r2SCAN predicts that Mg2Co3MnS8 (R-3m) has an elastic shear modulus of 33.9 GPa, a Young modulus of 90.6 GPa, a Poisson's ratio (μ) of 0.34, a density ρ of 3.69 g/cm3, a bulk modulus of elasticity of 93.3 GPa and a universal anisotropic index of 1.6.